Calculated properties

MnRh6In5 [Cmmm, no. 65] / DFT (r2SCAN) / local magnetic moment on Mn: 4.15 Bohr magnetons
MnPa6Cl15 [Fmm2, no. 42] / r2SCAN+U+rVV10 / local magnetic moment on Mn: -1.14 Bohr magnetons
Y3Ni7Rh2 [R-3m, no. 166] / DFT (r2SCAN) / local magnetic moment on Rh: 0.49 Bohr magnetons
FeNi9Al2 [P4/mmm, no. 123] / DFT (r2SCAN) / local magnetic moment on Fe: 3.20 Bohr magnetons / local magnetic moment on Al: -0.04 Bohr magnetons
Cs2PaCl6 [P-3m1, no. 164] / r2SCAN+rVV10 / local magnetic moment on Pa: 0.92 Bohr magnetons
CoO2 [Pbcn] / r2SCAN+U / local magnetic moment on Co: 0.22 Bohr magnetons / local magnetic moment on O: 0.36 Bohr magnetons
VCo2Ir [P4/mmm, no. 123] / DFT (r2SCAN) / local magnetic moment on V: -0.99 Bohr magnetons / local magnetic moment on Co: 1.40 Bohr magnetons / local magnetic moment on Ir: 0.23 Bohr magnetons
Sc6Sn2O [Fm-3m, no. 225] / DFT (r2SCAN) / local magnetic moment on Sc: 0.34 Bohr magnetons / local magnetic moment on Sn: -0.06 Bohr magnetons
Sc3ZrCo [C2/m, no. 12] / DFT (r2SCAN) / local magnetic moment on Co: 1.33 Bohr magnetons
Hf2V3Cr [R-3m, no. 166] / DFT (r2SCAN) / local magnetic moment on Hf: 0.15 Bohr magnetons / local magnetic moment on V: 1.01 Bohr magnetons / local magnetic moment on Cr: -2.20 Bohr magnetons
K2NaGdF6 [Fm-3m] / DFT (r2SCAN) / local magnetic moment on Gd: 6.82 Bohr magnetons
PaP2O6F2 [P-3m1, no. 164] / r2SCAN+rVV10 / local magnetic moment on Pa: 0.81 Bohr magnetons
LiNpSnCl6 [P-31c, no. 163] / r2SCAN+rVV10 / local magnetic moment on Np: 3.68 Bohr magnetons
Ba2Sc2Bi2S [I4/mmm, no. 139] / r2SCAN+rVV10 / local magnetic moment on Ba: 0.06 Bohr magnetons / local magnetic moment on Sc: 0.22 Bohr magnetons
La5AuSn3 [P63/mcm, no. 193] / DFT (r2SCAN) / local magnetic moment on Sn: -0.06 Bohr magnetons
Ba2PdScO6 [Fm-3m, no. 225] / DFT (r2SCAN) / local magnetic moment on Pd: 0.28 Bohr magnetons / local magnetic moment on O: 0.11 Bohr magnetons
Tl2Cu3RhF12 [C2/m] / r2SCAN+U / local magnetic moment on Rh: -0.58 Bohr magnetons
CeSi3N5 [P212121, no. 19] / DFT (r2SCAN) / local magnetic moment on Ce: 0.94 Bohr magnetons
FeCoIrGa [F-43m, no. 216] / DFT (r2SCAN) / local magnetic moment on Fe: 3.20 Bohr magnetons / local magnetic moment on Co: 1.65 Bohr magnetons / local magnetic moment on Ir: 0.41 Bohr magnetons / local magnetic moment on Ga: -0.03 Bohr magnetons
LaAl2CmO6 [Imm2] / DFT (r2SCAN) / μCm: 6.47 Bohr magnetons
Fe6AlGe [P-6m2, no. 187] / DFT (r2SCAN) / local magnetic moment on Al: -0.17 Bohr magnetons / local magnetic moment on Ge: -0.13 Bohr magnetons
Eu3ZnNb2O9 [P-3m1, no. 164] / DFT (r2SCAN) / local magnetic moment on Nb: 0.06 Bohr magnetons
Fe2RhPd5 [Pbam, no. 55] / DFT (r2SCAN) / local magnetic moment on Fe: 3.51 Bohr magnetons / local magnetic moment on Rh: 1.00 Bohr magnetons
C4H12N2NiO6S2 [P21/c] / r2SCAN+rVV10 / local magnetic moment on Ni: 1.67 Bohr magnetons